Simulation summary

yttrium scandium nitride (YSc<sub>5</sub>N<sub>6</sub>) [Cmmm, orthorhombic], (010) facet, 20.4 Å thick layer by r2SCAN => electron affinity χ 3.6 eV
Sb<sub>2</sub>S<sub>3</sub> (antimony trisulfide) [C2/m, monoclinic], sheet, 2 ML by revPBE+D3(BJ) => electron affinity χ 5.0 eV